| Crystal | Space group | Case | Method | Remark | Defect formation energy [eV] |
|---|---|---|---|---|---|
| K2LiAs | Cmcm | neutral As vacancy, 32-atom cell, from the pure elements | PBEsol | doubtful | 2.88 |